DFT results

Calculations on C2SbSc4Te [P-6m2] with PET-MAD-S 1.6 (machine-learned potential) yield a lowest optical phonon at the zone centre (negative if imaginary) of 63.62 cm⁻¹.
With PBEsol, we obtain for InGaNAs [Pmc21] a lowest optical phonon at the zone centre (negative if imaginary) of 62.12 cm⁻¹.